DFT results

LDA+SOC run on Al2 W1 Zn1 (I-4m2, tetragonal) finished: DOS within ~0.2 eV of EF = 0.132 states/eV per atom
DFT (LDA) run on C1 Mo1 N1 Ta1 (P-3m1, trigonal) finished: DOS within ~0.2 eV of EF = 0.228 states/eV per atom
DFT-r2SCAN run on hexagonal close-packed Zr, +4.5% shear strain between [11-20] and [0001] finished: DOS within ~0.2 eV of EF = 0.908 states/eV per atom, average Fermi velocity = 3.438 10⁵ m/s, orientationally averaged unscreened plasma frequency = 4.025 eV, product of resistivity and electron mean free path, averaged over directions = 13.92 10⁻¹⁶ Ω m², strain energy Es = 4.368 meV atom⁻¹, shear stress component = 1.367 GPa
DFT (LDA) run on TaNb2N (C2/m) finished: DOS within ~0.2 eV of EF = 0.585 states/eV per atom, average Fermi velocity = 3.793 10⁵ m/s
MS-PBEl run on La2PdCuGe2 (P-6m2), +1.6% uniaxial strain along [1-100] finished: DOS within ~0.2 eV of EF = 0.576 states/eV per atom
HSE12+SOC run on Hf3ZrC4 (P-6m2) finished: DOS within ~0.2 eV of EF = 0.138 states/eV per atom
DFT (LDA) run on Sn2 Ti1 Zr5 (I4/mmm, tetragonal), +4.5% shear strain between [001] and [110] finished: DOS within ~0.2 eV of EF = 1.203 states/eV per atom, strain energy Es = 9.254 meV atom⁻¹, shear stress component = 3.196 GPa
BLYP run on Ir1 Pt1 Si1 (F-43m, cubic) finished: DOS within ~0.2 eV of EF = 0.345 states/eV per atom, average Fermi velocity = 9.356 10⁵ m/s